DFT results

AuNTiZr₂ (No. 123) | GGA-PBEsol | volume: 16.0 Å³/atom